First-principles data

1. (310)-oriented skutterudite iridium triphosphide surface, outermost layer P, subsurface 2 P, 2 P (out of 3 P) and 2 Ir, from the bulk band edges: HSE06 ionization potential 4.70 eV